Simulation summary

[rVV10] Hf3Zr2SSe9 in P3m1: lowest q = 0 optical phonon frequency ν_opt (minus sign if imaginary) = 13.06 cm-1
[DFT-PBEsol] Heusler NbCo₂Al: lowest q = 0 optical phonon frequency ν_opt (minus sign if imaginary) = 211.9 cm-1
[rVV10] Hf3S5Te in P31m: lowest q = 0 optical phonon frequency ν_opt (minus sign if imaginary) = 52.62 cm-1
[PET-OMat-S (machine-learned potential)] TaTe4 in P4/mcc, +3.38% shear strain between [110] and [001]: lowest q = 0 optical phonon frequency ν_opt (minus sign if imaginary) = 64.06 cm-1
[DFT-PBEsol] stannite CuZn₂GaS₄: lowest q = 0 optical phonon frequency ν_opt (minus sign if imaginary) = 86.17 cm-1, average κL at room temperature = 19.45 W/m-K, 300 K lattice thermal conductivity (LTC) transverse to the c axis = 19.20 W/m-K, c-axis lattice thermal conductivity at room temperature = 19.97 W/m-K, average κL at room temperature (isotopically pure) = 20.00 W/m-K
[DFT (r2SCAN)] SrTaP2O8 in C2/m, +2% biaxial strain in the (001) plane: lowest q = 0 optical phonon frequency ν_opt (minus sign if imaginary) = 45.58 cm-1
[r2SCAN+rVV10] CrGa₂S₄ in #164 (remark: doubtful): lowest q = 0 optical phonon frequency ν_opt (minus sign if imaginary) = -239.0 cm-1
[DFT (r2SCAN)] HfGeO₄ in #141: lowest q = 0 optical phonon frequency ν_opt (minus sign if imaginary) = 115.1 cm-1, average κL at room temperature = 13.32 W/m-K, 300 K lattice thermal conductivity (LTC) transverse to the c axis = 12.71 W/m-K, c-axis lattice thermal conductivity at room temperature = 14.54 W/m-K, average κL at room temperature (isotopically pure) = 13.42 W/m-K
[DFT (r2SCAN)] CaSrSi in #216: lowest q = 0 optical phonon frequency ν_opt (minus sign if imaginary) = 157.5 cm-1, average κL at room temperature = 5.818 W/m-K, average κL at room temperature (isotopically pure) = 5.859 W/m-K
[MACE-MPA-0 (machine-learned potential)] ZrAu3 in I4/mmm: lowest q = 0 optical phonon frequency ν_opt (minus sign if imaginary) = 85.74 cm-1
[hybrid DFT (HSE06)] SrZnGaGe₂ in #119: lowest q = 0 optical phonon frequency ν_opt (minus sign if imaginary) = 63.14 cm-1
[DFT-PBEsol] wurtzite ZnSe in P63mc: lowest q = 0 optical phonon frequency ν_opt (minus sign if imaginary) = 55.36 cm-1, average κL at room temperature = 16.70 W/m-K, 300 K lattice thermal conductivity (LTC) transverse to the c axis = 16.31 W/m-K, c-axis lattice thermal conductivity at room temperature = 17.48 W/m-K, average κL at room temperature (isotopically pure) = 17.47 W/m-K [experiment: ZnSe (F-43m): thermal conductivity = 18 W/(m K) (polycrystal, CVD); ZnSe (cubic, F-43m): thermal conductivity = 18 W/(m K) (single crystal); ZnSe (sphalerite, F-43m): thermal conductivity = 19 W/(m K)]